{"compound": "ordered NaCuSe0.5Te0.5", "space_group": "P4mm", "method": "r²SCAN", "electron effective mass [m_e]": 0.13}
{"compound": "Na3SbSeS3", "space_group": "R3m", "method": "LDA", "remark": "doubtful", "electron effective mass [m_e]": 0.71}
{"compound": "GaAgSeS", "space_group": "I2_12_12_1", "method": "GLLB-SC", "electron effective mass [m_e]": 0.14}
{"compound": "ordered Mg0.5Zn0.5O", "space_group": "P-4m2", "system": "biaxially strained by -1.6% in the (110) plane", "method": "WC", "electron effective mass [m_e]": 0.25}